Calculated properties

Q: What does DFT-r2SCAN give for C_Si in β-trisilicon tetranitride in P6_3/m, hexagonal (total magnetic moment 1 μB for q = -3 and 0 μB for q = -4) (remark: one charge is never the lowest (negative U); it has rearranged away from the named sites; the same atoms are lower as another defect; an unsure charge correction)?
A: The mass-weighted displacement ΔQ between the charge states (-3/-4) is 4.77 amu^½ Å and the largest displacement of an atom between the charge states (-3/-4) is 0.59 Å.

Q: What does r2SCAN+rVV10 give for the reaction Sn-O + H2 → Sn-H + H-O of one molecule with one Sn-O bond in amorphous-phase SnO2 (at the bond with the lowest TS energy found) (remark: barely checked against measurements; a learned potential made the glass; probably about 0.2 eV too low, to judge by coupled cluster on molecules; the search is unsure in glasses with a metal; reducing the cations instead may be far more favourable; the attacked bond doesn't fully break; the H passes by way of another atom)?
A: The activation barrier (from the molecule's lowest state beside the bond) is 0.14 eV.

Q: What does r2SCAN+rVV10 give for the band of the C-H stretch of CH3 bonded to N (the lower in wavenumber of 2 such; 2 modes per cell) at the reacting site before the step NMe2* → MeN=CH2* + H* (earlier: NMe2 is adsorbed alone) on bare Mo(110) surface (1.1 nm² supercell) (remark: not checked against measurements)?
A: The infrared intensity (per cell, field normal to the surface) is 13 km/mol.

Task: estimate the transition-state theory on r2SCAN+rVV10 with PBEsol's prefactor result for an isolated Co adatom at the A step of stepped Pd(111) (square microfacet) (remark: this method missed its lab check on barriers; the adatom is metastable, as it's lower once it enters or rearranges the surface; the slab's magnetism may be an artefact; the prefactor is assumed, and may be tenfold off).
Answer: rate per path of descending the step by exchange (25 °C) 6e+09 s⁻¹, rate per path of descending the step by exchange (100 °C) 2.1e+10 s⁻¹ and rate per path of descending the step by exchange (250 °C) 8.7e+10 s⁻¹

Task: estimate the ωB97M-V/SMD//B3LYP-D4 result for the aqueous cleavage of the Si-N bond of the silicon oxynitride cluster model Si(OSiH3)3-NHSiH3 by HF with H3PO4 (with 3 extra water molecules treated explicitly, 1 mol L⁻¹ preassembled etchant, via an associative pathway) (remark: this method missed its lab check; ωB97M-V's Si-N barriers are far below those from measured etch rates).
Answer: gas-phase electronic part of the Gibbs energy barrier at 25 °C -20.7 kJ/mol, continuum solvation part of the Gibbs energy barrier at 25 °C -0.9 kJ/mol, zero-point part of the Gibbs energy barrier at 25 °C 11.9 kJ/mol, thermal enthalpy part of the Gibbs energy barrier at 25 °C -4.0 kJ/mol and entropic (-TΔS) part of the Gibbs energy barrier at 25 °C 69.5 kJ/mol

Q: What does optB88-vdW on rev-vdW-DF2 geometries give for an ordered monolayer of the phosphonic acid C11H26NO3P (R-PO(OH)2 → RPO3H* + H*, R = 11-aminoundecyl, H* on a surface anion) on bare AlN(10-10) surface (packing density 4.32 molecules/nm², 2 per supercell) (remark: this kind of calculation missed its lab check; such changes were mostly too negative; protons moved, so the layer isn't quite the equation's product; the molecules pull a cation off the surface, and may etch it)?
A: The change in work function on coating (the step in the vacuum level, with no band bending) is -1.65 eV.

Q: What does RPBE//r2SCAN+rVV10 give for the reaction Sc* + 3 F* + 3 HCOOH(g) → Sc vacancy + Sc(HCOO)3(g) + 3 HF(g) at a top Sc atom (originally bonded to 6 F) on ScF3(100) at its sixfold site (1.62 nm² cell) (remark: r2SCAN+rVV10 missed its lab check on which materials etch; includes a rearrangement of the surface; the vacancy's form may be peculiar to r2SCAN+rVV10)?
A: The overall reaction energy per atom removed is 4.45 eV.

Task: estimate the RPBE//rev-vdW-DF2 result for the reaction Si3H8* → SiH3SiH2SiH2* + H* on Si-terminated tetragonal MoSi2(112) precovered with 9.7 CO per nm² (1.24 nm² cell) (remark: the surface itself rearranges; the layer rearranges into a lower form than its reference; the layer has a lower arrangement that the search missed; counts from the reactant's rearranged layer; the top may be too high, as its layer is in a higher form than the reactant's; may include a further rebuilding of the surface; the reactant is unbound in this method, so this means little; the top lies below the separated reactants or products).
Answer: activation barrier from the adsorbed reactant 1.37 eV

Q: What does LAK on r2SCAN geometries give for a Zn atom (bonded to 5 O; 2.21 Å from the defect) at an O vacancy (charge +2; the missing O was bonded to 2 In and 2 Zn; nearest metals Zn at 2.2 Å, In at 2.5 Å, Zn at 2.6 Å, In at 2.7 Å and Zn at 3.6 Å) in amorphous phase of In-Ga-Zn-O with 3:1:1 cation stoichiometry (remark: such values missed their lab check; a learned potential made the glass)?
A: The quadrupole coupling C_Q of ⁶⁷Zn is 33.9 MHz.

Q: What does DFT-HSE06 give for La on Hf's site next to Si on Hf's site in HfO2 in Pca21 (charge 0, spin 1/2, about C1 symmetry, nucleus: Si with 4 O at 1.66 to 1.70 Å, part of the defect, 3.01 Å from the atom with the most spin) (remark: a lower, rearranged state exists; the electron may be partly the host's own; the isotropic part lacks core polarization)?
A: The isotropic ²⁹Si hyperfine coupling a is 12.1 MHz and the axial ²⁹Si hyperfine coupling b (A∥ = a + 2b) is -0.41 MHz.

Task: estimate the DFT-r2SCAN result for interstitial H near the interface of pseudomorphic In0.5Ga0.5As on InP(001) (3.4 Å into the InP from interface 1, bonded to 1 P at charge +1, bonded to 1 In at charge -1, Fermi level at the VBM of In0.5Ga0.5As, against H2 molecules) (remark: one site in one model; its depth differs with its charge; not checked against measurements).
Answer: formation energy (charge +1) 0.79 eV and formation energy (charge -1) 1.97 eV

Q: What does DFT-PBEsol give for a lone Mn atom adsorbed on W(110) with both in-plane lattice constants expanded by 3% (remark: not checked against measurements; functionals disagree on its spin)?
A: The hopping diffusion barrier in the easiest direction is 0.411 eV.

Q: What does r2SCAN+rVV10 give for the reaction Si-C + H2S → Si-SH + H-C of one molecule with one Si-C bond in amorphous silicon oxycarbide with 9% C and no H (modelled as Si42C10O64) (at one 1.97 Å bond picked for a low product, with the attacked Si bonded to 3 O and 1 C, and the leaving C to 4 Si at angles of 100°, 110° and 111° to the bond) (remark: the glass is a bond-switching model)?
A: The zero-point correction to the energy of the molecule beside the bond before it reacts (relative to the free gas and the empty glass) is 0.05 eV and the zero-point correction to the reaction energy (from the free gas and the empty glass) is 0.16 eV.

Task: estimate the rev-vdW-DF2 on r2SCAN+rVV10 geometries result for one O atom on free-standing graphene with a six-atom hole (one ring) whose 6 rim atoms are replaced by O (at the transition state for passing through) (remark: the top is that of leaving the landing site, not of the opening itself; changing places with one of the sheet's atoms may be far easier).
Answer: net spin moment 1.98 μB

Q: What does rev-vdW-DF2 on r2SCAN+rVV10 geometries give for one NH3 molecule in amorphous As2Se3 (remark: not checked against measurements; a learned potential made the glass; in some cells one of the path's saddles is unconfirmed, so the barrier may be too low, or a lower path may be missing)?
A: The barrier to permeation (highest point of the easiest path through the glass, relative to the free gas, median over 5 cells) is 0.27 eV.

Q: What does TASK give for a Si vacancy near the Al2O3/Si(001) interface (4.6 Å into the Si from interface 2, the lower (001) face of Si against Al2O3, at a site bonded to 4 Si) (remark: one site in one model; a nearby site is lower; a lower state of another sort isn't counted; the same calculation in HSE06 missed its lab check)?
A: The effective correlation energy U (charge 0) is 1.13 eV.